We ran GGA-PBEsol on the band of the bend of SiH bonded to three Si (4 modes per cell) at the reacting site before the step SiH2Cl2(g) → SiH2Cl* + Cl* (at two bonded surface atoms (bare Si and bare Si)) on otherwise hydrogen-terminated Si(110) surface (slab model with a cell area of 1.3 nm²) (remark: not checked against measurements) and found that its absolute IR intensity A per cell (E-field perpendicular to the surface) is 1.4 km/mol.